Simulation summary

HfO2 (Pca21, No. 29), carbon substitutional on oxygen paired with a titanium substitutional on hafnium, charge -1, spin 1/2, on the O site with 3 Hf at a mean 2.10 Å, about C1 symmetry, nucleus: O with 3 Hf at 2.08 to 2.18 Å and 1 Ti at 2.38 Å, 2.79 Å from the atom with the most spin
functional: r²SCAN on HSE06 geometries
remark: this charge is never the stable one; the electron may be partly the host's own; in a test radical the isotropic part was over 25% off the all-electron value
isotropic ¹⁷O hyperfine coupling a: -21.1 MHz
axial ¹⁷O hyperfine coupling b (A∥ = a + 2b): -4.66 MHz

beta-Ga2O3, fluorine substitutional on oxygen paired with a zinc substitutional on gallium, charge +1, spin 1/2, on the Ga site with 4 O at a mean 1.84 Å and the O site with 3 Ga at a mean 1.91 Å, about C1 symmetry, nucleus: O with 3 Ga at 1.88 to 2.04 Å, 2.39 Å from the atom with the most spin
functional: PBEsol on HSE06 geometries
isotropic ¹⁷O hyperfine coupling a: -34.9 MHz
axial ¹⁷O hyperfine coupling b (A∥ = a + 2b): -43.7 MHz
quadrupole coupling eQVzz/h of ¹⁷O: 0.69 MHz
net spin on the atom (in its Voronoi cell): 0.277 electrons

α-Al2O3, hafnium substitutional on aluminum paired with an yttrium substitutional on aluminum, charge 0, spin 1/2, about C3 symmetry, nucleus: O with 4 Al at 1.86 to 1.99 Å, 3.42 Å from the atom with the most spin, mean of 3 alike
functional: HSE06
isotropic ¹⁷O hyperfine coupling a: -2.57 MHz
axial ¹⁷O hyperfine coupling b (A∥ = a + 2b): -0.46 MHz
quadrupole coupling eQVzz/h of ¹⁷O: 2.24 MHz
field-gradient asymmetry η: 0.44
net spin on the atom (in its Voronoi cell): 0.007 electrons
net p spin on the atom (in its PAW sphere): 0.001 electrons

InGaZnO4 (P2/m, No. 10), lithium substitutional on zinc paired with a zinc-on-gallium antisite, Ga and Zn ordered in rows, charge +1, spin 3/2, about C1 symmetry, nucleus: O with 1 Ga at 1.92 Å, 1 Li at 2.00 Å and 1 Zn at 2.05 Å, 3.34 Å from the atom with the most spin
functional: PBEsol on HSE06 geometries
isotropic ¹⁷O hyperfine coupling a: -7.40 MHz
axial ¹⁷O hyperfine coupling b (A∥ = a + 2b): -24.6 MHz
quadrupole coupling eQVzz/h of ¹⁷O: -6.09 MHz
net spin on the atom (in its Voronoi cell): 0.519 electrons

cubic Y2O3 (Ia-3), Al on Y's site next to Si on Y's site, charge 0, spin 1/2, on the Y site with 6 O at a mean 2.28 Å and the Y site with 6 O at a mean 2.28 Å, about C1 symmetry, nucleus: O with 4 Y at 2.22 to 2.30 Å, 4.18 Å from the atom with the most spin
functional: PBEsol on HSE06 geometries
remark: this charge is never the stable one
isotropic ¹⁷O hyperfine coupling a: -13.1 MHz
axial ¹⁷O hyperfine coupling b (A∥ = a + 2b): -2.08 MHz
net spin on the atom (in its Voronoi cell): 0.052 electrons

tetragonal rutile SnO2, ruthenium substitutional on tin, charge +1, spin 3/2, about D2h symmetry, nucleus: O with 3 Sn at 2.05 to 2.07 Å, 3.62 Å from the atom with the most spin, mean of 4 alike
functional: DD-PBE0 on HSE06 geometries
isotropic ¹⁷O hyperfine coupling a: -0.15 MHz
axial ¹⁷O hyperfine coupling b (A∥ = a + 2b): -0.23 MHz
quadrupole coupling eQVzz/h of ¹⁷O: 6.73 MHz
net spin on the atom (in its Voronoi cell): 0.001 electrons

alpha-quartz SiO2 (P3221), Ge on Si's site next to Sn on Si's site, charge -1, spin 1/2, about C1 symmetry, nucleus: O with 1 Si at 1.61 Å and 1 Ge at 1.75 Å, 3.33 Å from the atom with the most spin
functional: PBEsol on HSE06 geometries
remark: a lower, rearranged state exists
isotropic ¹⁷O hyperfine coupling a: -39.1 MHz
axial ¹⁷O hyperfine coupling b (A∥ = a + 2b): -1.82 MHz
quadrupole coupling eQVzz/h of ¹⁷O: -6.18 MHz
net spin on the atom (in its Voronoi cell): 0.035 electrons

monoclinic ZrO2, hafnium substitutional on zirconium paired with a nitrogen substitutional on oxygen, charge 0, spin 1/2, on the O site with 3 Zr at a mean 2.09 Å, about C1 symmetry, nucleus: O with 3 Zr at 2.05 to 2.15 Å, 2.83 Å from the atom with the most spin
functional: DD-PBE0 on HSE06 geometries
remark: this charge is never the stable one
isotropic ¹⁷O hyperfine coupling a: -5.24 MHz
axial ¹⁷O hyperfine coupling b (A∥ = a + 2b): -4.23 MHz
net spin on the atom (in its Voronoi cell): 0.025 electrons

bixbyite In2O3, iridium substitutional on indium, charge +1, spin 1/2, on the In site with 6 O at a mean 2.18 Å, about Ci symmetry, nucleus: O with 4 In at 2.11 to 2.24 Å, 4.07 Å from the atom with the most spin, mean of 2 alike
functional: r²SCAN on HSE06 geometries
remark: in a test radical the isotropic part was over 25% off the all-electron value
isotropic ¹⁷O hyperfine coupling a: -5.96 MHz
axial ¹⁷O hyperfine coupling b (A∥ = a + 2b): -2.44 MHz

tetragonal SrTiO3 (I4/mcm, No. 140), vanadium substitutional on titanium, charge 0, spin 1/2, about C1 symmetry, nucleus: O with 1 Ti at 1.89 Å, 1 V at 2.02 Å and 2 Sr at 2.69 to 2.70 Å, 2.02 Å from the atom with the most spin
functional: HSE06
remark: some of the distortion may be the host's own
isotropic ¹⁷O hyperfine coupling a: 1.68 MHz
axial ¹⁷O hyperfine coupling b (A∥ = a + 2b): -0.43 MHz
quadrupole coupling eQVzz/h of ¹⁷O: -1.48 MHz
field-gradient asymmetry η: 0.06
net spin on the atom (in its Voronoi cell): -0.009 electrons
net p spin on the atom (in its PAW sphere): -0.011 electrons

ordered Hf0.5Zr0.5O2 (Pc, No. 7), nitrogen substitutional on oxygen paired with a strontium substitutional on hafnium, polar orthorhombic phase, Hf and Zr in alternate (001) planes, charge 0, spin 1/2, on the O site with 2 Hf and 1 Zr at a mean 2.11 Å, about C1 symmetry, nucleus: O with 2 Zr at 2.06 to 2.18 Å and 1 Hf at 2.13 Å, 2.68 Å from the atom with the most spin
functional: DD-PBE0 on HSE06 geometries
isotropic ¹⁷O hyperfine coupling a: -10.5 MHz
axial ¹⁷O hyperfine coupling b (A∥ = a + 2b): -4.93 MHz
quadrupole coupling eQVzz/h of ¹⁷O: 2.27 MHz
net spin on the atom (in its Voronoi cell): 0.028 electrons

rutile GeO2 (P42/mnm, No. 136), technetium substitutional on germanium, charge +2, spin 1/2, about D2h symmetry, nucleus: O with 1 Tc at 1.88 Å and 2 Ge at 1.92 to 1.99 Å, 1.88 Å from the atom with the most spin, mean of 4 alike
functional: HSE06
isotropic ¹⁷O hyperfine coupling a: 2.27 MHz
axial ¹⁷O hyperfine coupling b (A∥ = a + 2b): -6.46 MHz
quadrupole coupling eQVzz/h of ¹⁷O: 2.60 MHz
field-gradient asymmetry η: 0.31
net spin on the atom (in its Voronoi cell): 0.019 electrons
net p spin on the atom (in its PAW sphere): -0.004 electrons